DFT results

Formula  Symmetry  Theory  ΔEf [eV/atom]
Ti2TaMn3  P4/mmm  PET-OMat-S (machine-learned potential)  -0.3